DFT results

Calculations on the H-decorated V_O near the interface of SiO2 on Si0.75Ge0.25(001) strained to match Si (0.4 Å deep in a-SiO2, measured from interface 1) with HSE (remark: one site in one model; not checked against measurements) yield an energy required to remove the H atom to a free neutral atom at fixed defect charge +1 of 4.53 eV and a binding energy with respect to free atomic hydrogen (positive if favorable) for a Fermi level at the Si0.75Ge0.25 valence band edge of 1.77 eV.

Calculations on Mg on Ga's site with added H near the interface of Si3N4 on the polar faces of GaN (depth 5.9 Å in the GaN, Ga-polar (0001) face against Si3N4, interface 1) with r²SCAN (remark: one site in one model; not checked against measurements) yield a binding energy with respect to free atomic hydrogen (positive if favorable) for a Fermi level at the GaN valence band edge of 3.38 eV, an Eb vs. free H atom (EF = Ev + Eg/2 in GaN, > 0 if bound) of 2.20 eV and an Eb vs. free H atom (EF = Ec of GaN, > 0 if bound) of 1.02 eV.

Calculations on C_O + H near the a-Al2O3/bixbyite-In2O3(001) interface (0.4 Å deep in a-Al2O3, measured from interface 1) with HSE (remark: one site in one model; the defect moves or rebonds away from this site; the passivant doesn't stay bonded at the defect; a nearby site is lower; a lower state of another sort isn't counted; includes a wider rearrangement of the stack; an unsure charge correction; its depth differs with its charge; not checked against measurements) yield an energy released on capturing an isolated hydrogen atom from vacuum (EF − EV = 0 in bixbyite In2O3) of 5.34 eV and an energy released on binding a free H atom with the Fermi level in the middle of the band gap of bixbyite In2O3 of 4.04 eV.

Calculations on an H-decorated O vacancy near the SiO2/Si(001) interface in model 3 (0.3 Å from interface 1 on the Si side) with HISS (remark: one site in one model; not checked against measurements) yield an energy required to remove the H atom to a free neutral atom at fixed defect charge 0 of 1.82 eV, a BE relative to gas-phase atomic H (EF − EV = 0 in Si, positive = favorable binding) of 2.76 eV, a H detachment energy to a free atom (electron chemical potential at Si midgap, positive if bound) of 2.06 eV and a binding energy relative to an isolated H atom with the Fermi level at the Si conduction band minimum (positive = bound) of 2.10 eV.